formula	system	theory	remark	result
an O vacancy near the interface of SiO2 on GaN(1-100)	4.3 Å into the amorphous SiO2 from interface 2, at a site bonded to 2 Si	DFT-HSE06	one site in one model; a metastable level; this method missed its lab check	E_t − E_v (+1/0), GaN 1.82 eV; (+1/0) charge transition level below the CBM of GaN 1.39 eV; thermodynamic transition level ε(+1/0) relative to the valence band maximum of amorphous SiO2 2.96 eV; E_c − E(+1/0), amorphous SiO2 4.51 eV
N vacancy close to the GaN(0001)/Al2O3 interface	6.2 Å inside GaN from its N-polar (000-1) interface with Al2O3 (interface 2), bonded to 4 Ga	HISS	one site in one model; a metastable level in HSE06; the same calculation in HSE06 missed its lab check	E_t − E_v (+3/+2), GaN 0.81 eV; E_t − E_v (+2/+1), GaN 0.76 eV
an N vacancy near the interface of Si3N4 on the polar faces of GaN	5.3 Å into the amorphous Si3N4 from interface 2, the N face, (000-1), of GaN against Si3N4, at a site bonded to 3 Si	TASK	one site in one model; includes a wider rearrangement of the stack; the defect moves or rebonds away from this site; the same calculation in HSE06 missed its lab check	E_t − E_v (+1/0), GaN 1.75 eV